We ran PBE0-D3(BJ)//ωB97X-D3(BJ) on the dissociative (e,2e) reaction of gas-phase SiClBrI leading to neutral SiClI and the Br⁺ ion (remark: not checked against measurements) and found that its 0 K thermochemical limit for the reaction is 14.15 eV. We ran PBE0-D3(BJ)//ωB97X-D3(BJ) on dissociative electron attachment to gas-phase InClBr yielding Br⁻ and InCl (remark: not checked against measurements) and found that its 0 K thermochemical limit for the reaction is -1.78 eV. When the gas-phase ion-pair formation e⁻ + AuMe3(PMe3) → AuMe2(PMe3)⁺ + CH3⁻ + e⁻ is calculated with r2SCAN-D4//ωB97X-D3(BJ) (remark: not checked against measurements), the 0 K thermochemical limit for the reaction is 8.22 eV. When dissociative electron capture by Ni(CO)₂(PF₃) in the gas phase giving Ni(CO)₂ + PF₃⁻ is calculated with r2SCAN-D4//ωB97X-D3(BJ) (remark: not checked against measurements), the 0 K thermochemical limit for the reaction is 1.66 eV. We ran PBE0-D3(BJ)//ωB97X-D3(BJ) on the gas-phase ion-pair dissociation e⁻ + NbF₅(C₂H₄) → NbF₄(C₂H₄)⁺ + F⁻ + e⁻ (remark: not checked against measurements) and found that its 0 K thermochemical limit for the reaction is 9.45 eV. We ran PBE0-D3(BJ)//ωB97X-D3(BJ) on dissociative ionization of gaseous BiS by electron impact to form Bi⁺ + S + 2 e⁻ (remark: not checked against measurements; an atom's spin-orbit lowering may be too small) and found that its 0 K thermochemical limit for the reaction is 10.72 eV. We ran PBE0-D3(BJ)//ωB97X-D3(BJ) on the gas-phase ion-pair formation e⁻ + GeClI2 → GeI2⁺ + Cl⁻ + e⁻ (remark: not checked against measurements) and found that its 0 K thermochemical limit for the reaction is 7.64 eV. We ran ωB97M-V//ωB97X-D3(BJ) on the reaction SiFClBrI(g) + e⁻ → SiFClI⁺(g) + Br(g) + 2e⁻ (remark: not checked against measurements) and found that its 0 K thermochemical limit for the reaction is 11.65 eV. We ran ωB97M-V//ωB97X-D3(BJ) on dissociative electron attachment to gas-phase PF₃ yielding F⁻ and PF₂ (remark: not checked against measurements) and found that its 0 K thermochemical limit for the reaction is 2.32 eV. When the gas-phase ion-pair formation e⁻ + WF5(OiPr) → WF5⁻ + OiPr⁺ (rearranged) + e⁻ is calculated with r2SCAN-D4//ωB97X-D3(BJ) (remark: not checked against measurements), the 0 K thermochemical limit for the reaction is 7.78 eV. When the gas-phase ion-pair formation e⁻ + Si(NMe2)3(NEtMe) → Si(NMe2)3⁻ + NEtMe⁺ (rearranged) + e⁻ is calculated with PBE0-D3(BJ)//ωB97X-D3(BJ) (remark: not checked against measurements), the 0 K thermochemical limit for the reaction is 8.36 eV. We ran r2SCAN-D4//ωB97X-D3(BJ) on the reaction AuCl(NH₃)(g) + e⁻ → Au(NH₃)⁺(g) + Cl(g) + 2e⁻ (remark: not checked against measurements) and found that its 0 K thermochemical limit for the reaction is 11.40 eV. When the gas-phase dissociative electron attachment e⁻ + SnF(dmamp) → Sn(dmamp)⁻ (rearranged) + F (dmamp: 1-dimethylamino-2-methyl-2-propoxo) is calculated with ωB97M-V//ωB97X-D3(BJ) (remark: not checked against measurements), the 0 K thermochemical limit for the reaction is 5.11 eV. We ran PBE0-D3(BJ)//ωB97X-D3(BJ) on the gas-phase electron-impact dissociative ionization Ni(CO)₃ + e⁻ → CO⁺ + Ni(CO)₂ + 2e⁻ (remark: not checked against measurements) and found that its 0 K thermochemical limit for the reaction is 15.43 eV. We ran ωB97M-V//ωB97X-D3(BJ) on the dissociative (e,2e) reaction of gas-phase RuBr(CO)₂ leading to neutral Ru(CO)₂ and the Br⁺ ion (remark: not checked against measurements) and found that its 0 K thermochemical limit for the reaction is 15.13 eV. We ran ωB97M-V//ωB97X-D3(BJ) on the gas-phase ion-pair formation e⁻ + Ru(allyl)Br(CO) → Ru(allyl)Br⁻ + CO⁺ + e⁻ (remark: not checked against measurements) and found that its 0 K thermochemical limit for the reaction is 14.19 eV.